Q: What does RPBE + dilute-defect thermodynamics with r2SCAN vibrations give for the V$_\text{Al}$ defect in cubic OsAl (Pm$\bar{3}$m) (remark: the same calculation in r2SCAN missed its lab check on diffusion in compounds; uses lower magnetic states in which it wasn't relaxed)?
A: The log₁₀ of the thermal-equilibrium defect concentration per lattice site at 400 °C at exact stoichiometry is -23.1, the log10 of the equilibrium defect site fraction (per lattice site) at 400 °C, 0.2 at.% Al excess is -25.1 and the log10 of the equilibrium defect site fraction (per lattice site) at 400 °C, 0.2 at.% Os excess is -21.2.

Q: What does harmonic transition-state theory on rev-vdW-DF2 give for the reaction CH3CHC* → CH2CHC* + H* on Co/Si-terminated CoSi(100) (remark: this method missed its lab check on barriers)?
A: The log10(k$_1$/s⁻¹), forward step, T = 200 °C is 7.6, the log10(k$_1$/s⁻¹), forward step, T = 300 °C is 8.4, the log10(k$_1$/s⁻¹), forward step, T = 400 °C is 9.0 and the common logarithm of the rate constant of the back reaction in s⁻¹ per site, at 300 °C and unit coverages is 9.4.

Q: What does ωB97M-V//ωB97X-D3(BJ) give for the gas-phase ligand exchange Cu(iPr-amd) + SiH3N(CH3)2 → Cu(N(CH3)2) + SiH3N(C(CH3)(NCH(CH3)2))(CH(CH3)2) (iPr-amd: N,N'-diisopropylacetamidinate)?
A: The quantum tunnelling correction factor at 100 °C from the Eckart model for the highest transition state is 1, the quantum tunnelling correction factor at 200 °C from the Eckart model for the highest transition state is 1, the quantum tunnelling correction factor at 300 °C from the Eckart model for the highest transition state is 1 and the quantum tunnelling correction factor at 400 °C from the Eckart model for the highest transition state is 1.

Q: What does DFT (r2SCAN) give for the 18 Zn atoms in a-In–Ga–Zn–O with cation ratio In:Ga:Zn = 2:1:1 (defect-free quenched configuration #1) (remark: not checked against measurements; a learned potential made the glass)?
A: The initial-state Zn 1s core-level shift (CLS) from the mean binding energy of all Zn sites, averaged over the 13 with 4 O nearest neighbours is -0.01 eV and the initial-state Zn 1s core-level shift (CLS) from the mean binding energy of all Zn sites, averaged over the 4 with 5 O nearest neighbours is -0.08 eV.

Task: estimate the r2SCAN+rVV10 result for rocksalt-structured GaN with substitutional Sc at a cation fraction of 58.3% (stress-free, Sc$_{28}$Ga$_{20}$N$_{48}$ SQS supercell, one configuration).
Answer: mean Bader charge on Ga atoms 1.67 e, mean Bader charge on Sc atoms 1.91 e and mean Bader charge on N atoms -1.81 e

Task: estimate the RPBE//rev-vdW-DF2 result for RuO(dmpd) adsorbed on Ru(10-11) (dmpd: 2,4-dimethylpentadienyl) (remark: the same calculation in rev-vdW-DF2 missed its lab check).
Answer: formation energy (reference phases: Ru(s), CH$_4$(g), H$_2$O(g), H$_2$(g)) 7.35 eV

Q: What does DFT (r2SCAN) give for F-doped Σ5 (210)[001] symmetric tilt grain boundary in fcc Cu (taking the place of copper atoms, 3.5 solute atoms per square nanometre)?
A: The smallest distance between an fluorine atom and any copper atom is 2.00 Å, the Bader-analysis charge state of the fluorine solute (negative = electrons gained) is -0.77 e and the normal expansion relative to the clean grain boundary is -0.04 Å.

Q: What does ωB97M-V//ωB97X-D3(BJ) give for the splitting of a free RuH(PF$_3$)$_4$ molecule into neutral Ru(PF$_3$)$_4$ and H fragments (remark: not checked against measurements)?
A: The 0 K bond dissociation energy is 2.79 eV.

Task: estimate the DFT (r2SCAN) result for an O vacancy near the interface of monoclinic HfO2(001) on amorphous SiO2 (2.2 Å into the amorphous SiO2 from interface 1, total charge 0, reaction: among the atoms of Si-Si + a free H atom, a step that breaks Si-Si and Si-O and forms Si-H) (remark: one path at one site in one model; the start is hardly a minimum; not checked against measurements).
Answer: ΔE$_{rxn}$ -1.32 eV

Q: What does ωB97M-V//ωB97X-D3(BJ) give for the gas-phase ligand exchange Co(acac)2 + BH3 → CoH(acac) + BH2OC(CH3)(CHC(CH3)(O)) (acac: acetylacetonate) (remark: not checked against measurements)?
A: The 298 K reaction enthalpy is 12.5 kJ mol⁻¹, the Gibbs free energy of the products relative to the reactants at 100 °C and 1 bar is -1.5 kJ mol⁻¹, the Gibbs free energy of the products relative to the reactants at 200 °C and 1 bar is -6.1 kJ mol⁻¹, the Gibbs free energy of the products relative to the reactants at 300 °C and 1 bar is -10.8 kJ mol⁻¹ and the Gibbs free energy of the products relative to the reactants at 400 °C and 1 bar is -15.5 kJ mol⁻¹.

Task: estimate the DD-r2SCAN result for the H$_\text{i}$ defect in α-quartz silica (most stable geometry for each charge state) (remark: not checked against measurements).
Answer: Ω$_{rel}$ for q = -1 with E$_F$ at the valence-band maximum 18.0 Å3, Ω$_{rel}$ for q = -1 with E$_F$ at the conduction-band minimum -2.7 Å3, rate of change of the formation energy with equibiaxial tensile strain in (001), charge -1, Fermi level at the top of the valence band -70 meV/%, strain sensitivity of the defect formation energy under [100] uniaxial tensile stress, signed minimum over orientations (q = -1, Fermi level at VBM) -64 meV/% and maximum strain derivative of the defect formation energy over orientations, uniaxial tension along [100], charge state -1, Fermi level at the VBM -9 meV/%

Q: What does DFT (r2SCAN) give for the CsCl-type NiAl(110) / C54 TiSi2(001) junction (listed from the bottom up, matched at 8:5 surface cells, strained by up to 1.9%, each crystal's close-packed rows turned from the last one's by 24°, with a the shortest axis and c the longest) (remark: an idealized interface)?
A: The sum of net atomic Bader charges in the bottom NiAl per unit area is 0.6 e/nm² and the upper-TiSi$_2$ net Bader charge per unit area is -0.6 e/nm².

Task: estimate the hybrid DFT (HSE06) result for a single B atom adsorbed on a suspended 2H-WS$_2$ monolayer (remark: the same atoms are lower as another defect; not checked against measurements).
Answer: binding energy of the free neutral atom to the sheet (positive if bound) 1.95 eV

Task: estimate the r2SCAN+rVV10 result for the etch step *Mo + *O → MoO(g) (the Mo is an adatom, and takes O from the terrace) on Mo(110) + 0.9 O nm⁻² (terrace) (1.12 nm² slab cell) (remark: not checked against measurements; a higher saddle may lie on the way; the open-shell product is less sure).
Answer: max_(i<j) (E$_j$ − E$_i$) along the reaction path, including desorption 6.62 eV

Q: What does binary-encounter-Bethe (BEB) theory on Hartree-Fock orbitals with an ωB97M-V threshold give for gaseous AlCl3(CO) (name: carbonyltrichloroaluminium) (remark: not checked against measurements)?
A: The 100 eV total electron ionisation (EI) cross-section is 13.3 Å², the 200 eV total electron ionisation (EI) cross-section is 10.5 Å², the 500 eV total electron ionisation (EI) cross-section is 6.11 Å² and the 1000 eV total electron ionisation (EI) cross-section is 3.69 Å².

Task: estimate the ωB97M-V//ωB97X-D3(BJ) result for gaseous GeEtCl3 (name: trichloro(ethyl)germane).
Answer: chlorine 3p content of the orbital containing the added electron in the relaxed negative ion 40 %, germanium 4s content of the orbital containing the added electron in the relaxed negative ion 25 %, germanium 4p content of the orbital containing the added electron in the relaxed negative ion 23 %, carbon 2p content of the orbital containing the added electron in the relaxed negative ion 5 % and r.m.s. radius of the attached electron's orbital in the geometry-optimised anion 2.2 Å

Task: estimate the HSE06 on r2SCAN+rVV10 geometries result for a free-standing (001) slab of tetragonal (P42/nmc) Hf$_{0.5}$Zr$_{0.5}$O$_2$ with 6 cation layers (hkl for a 3.6 × 3.6 × 5.2 Å cell, Hf/Zr planes alternating, +1 O (peroxide) per face per 26 Å²) (remark: not checked against measurements; the k-mesh can miss a band edge).
Answer: χ (bulk CBM, two-surface average) 3.01 eV

Q: What does DFT (r2SCAN) give for the As$_\text{i}$ defect in sapphire (alumina)?
A: The minimum As–O interatomic distance in charge state +3 is 1.76 Å, the minimum As–O interatomic distance in charge state +1 is 1.90 Å and the minimum As–O interatomic distance in charge state -1 is 1.80 Å.

Q: What does hybrid DFT (HSE06) give for interstitial Zn in alpha-As2Te3 (C2/m)?
A: The minimum Zn–As interatomic distance in charge state +2 is 2.46 Å and the minimum Zn–As interatomic distance in charge state 0 is 2.45 Å.

Q: What does r2SCAN+rVV10//rev-vdW-DF2 give for the dissociation step *Ti(NH)F$_2$ → *TiF$_2$ + *NH on the (100) facet of TiN terminated by both N and Ti (remark: the same calculation in rev-vdW-DF2 missed its lab check; the barrier may be too low, as DFT didn't follow the whole path)?
A: The barrier height from the adsorbed reactant to the transition state is 2.45 eV.

Task: estimate the hybrid DFT (HSE06) result for a Si atom (bonded to 1 H at 1.60 Å and 3 Si at 2.36 to 2.43 Å; bonded to the added H; 2.1 Å into the Si from the interface) at interstitial H (charge +1; 1.0 Å into the Si from the interface) in a stack of Si$_4$O$_5$N$_2$ layer on the (001) surface of silicon (remark: one small model of the interface).
Answer: IAO-derived net atomic charge q(Si) in the ground state 0.10 e

Q: What does PBE0-D3(BJ)//ωB97X-D3(BJ) give for the gas-phase dissociative ionization e⁻ + SiF2(OSiMe3) → SiF2⁺ + OSiMe3 + 2 e⁻ (remark: not checked against measurements)?
A: The thermochemical threshold E$_{th}$(0 K) is 14.34 eV.

Q: What does scalar-relativistic CCSD(T) give for an isolated system of one neutral oxygen atom and one neutral rubidium atom (lowest potential curve found, separated-atom asymptote set to zero) (remark: not checked against measurements)?
A: The two-body interaction energy at 1 Å separation is 44.12 eV, the two-body interaction energy at 1.1 Å separation is 26.05 eV, the two-body interaction energy at 1.2 Å separation is 15.49 eV, the two-body interaction energy at 1.3 Å separation is 9.199 eV, the two-body interaction energy at 1.4 Å separation is 5.300 eV and the two-body interaction energy at 1.5 Å separation is 2.726 eV.

Task: estimate the HSE06 on r2SCAN+rVV10 geometries result for a vacancy of Al at the 180° domain wall on (10-10) in wurtzite AlN (the zigzag inversion boundary IDB*, charge -3, one defect per 185 Å² of wall) (remark: not checked against measurements; uncorrected for its images' field, which can attract the wall).
Answer: defect–domain-wall binding energy (positive = attractive) 0.699 eV and absolute difference in defect energy between the two domains 0.001 eV

Q: What does PBE0-D3(BJ) give for gaseous Rh(acac)3 (acac: acetylacetonate)?
A: The bond length between the central Rh atom and the ligand O atom is 1.991 Å, the IAO atomic charge at the Rh center is 1.23 e and the Bader partial charge on the central rhodium atom is 1.53 e.

Q: What does DFT (PBEsol) give for trigonal Rb$_2$Hg$_7$ (P$\bar{3}$m1) (r²SCAN geometry)?
A: The G/A (ballistic) across (0001) is 0.264 ×10¹⁵ S/m², the G/A (ballistic) across (10$\bar{1}$0) is 0.267 ×10¹⁵ S/m², the G/A (ballistic) across (11$\bar{2}$0) is 0.272 ×10¹⁵ S/m² and the G/A (ballistic) across (10$\bar{1}$1) is 0.278 ×10¹⁵ S/m².

Task: estimate the r2SCAN with semicore states result for a Zn atom (bonded to 4 O at 1.89 to 2.11 Å) in amorphous Ga-Zn mixed oxide with a molar Ga-to-Zn ratio of 1:1 (defect-free quenched configuration #2) (remark: such values missed their lab check; a learned potential made the glass).
Answer: nuclear quadrupole coupling constant C_Q of ⁶⁷Zn 19.9 MHz

Task: estimate the DFT (r2SCAN) result for fcc Rh(100) under a thin melt-quenched Ta layer (layer of 26 atoms per nm², mean of 2 samples, 116 Å² surface cell) (remark: a learned potential made the layer).
Answer: mean Rh-Ta bond length between added atoms and substrate 2.80 Å

Q: What does PBE0-D3(BJ) give for gaseous ZrMe (remark: a ground state's spin is unsure)?
A: The energy of the quartet relative to the doublet is -12.9 kJ/mol.

Task: estimate the rev-vdW-DF2 result for atomic I adlayer on Si-terminated TaSi$_2$(10$\bar{1}$2) (slab cell with a surface area of 1.53 nm²).
Answer: Φ(θ = 0.7 nm⁻²) 4.77 eV, mean net charge per adsorbate from Bader analysis, coverage 0.7 per nm² -0.39 e, Φ(θ = 2.6 nm⁻²) 4.45 eV, mean net charge per adsorbate from Bader analysis, coverage 2.6 per nm² -0.40 e, Φ(θ = 3.9 nm⁻²) 4.31 eV and mean net charge per adsorbate from Bader analysis, coverage 3.9 per nm² -0.39 e

Q: What does DFT (r2SCAN) give for an extra N atom in amorphous Ti42Si8N50 (mean over cells, at the most stable site) (remark: a most stable site has a host atom moved to another place, and a lower one may have been missed; a learned potential made the glass)?
A: The distance from N to the nearest host atom is 1.85 Å and the coordination number of N is 4.7.

Q: What does scalar-relativistic CCSD(T) give for an isolated system of one neutral bromine atom and one neutral niobium atom (collision: head-on, energy: CM frame, electronic state: lowest found) (remark: not checked against measurements)?
A: The internuclear separation at closest approach for E = 30 eV is 1.418 Å, the internuclear separation at closest approach for E = 100 eV is 1.143 Å, the internuclear separation at closest approach for E = 300 eV is 0.881 Å, the internuclear separation at closest approach for E = 1000 eV is 0.630 Å and the internuclear separation at closest approach for E = 3000 eV is 0.4532 Å.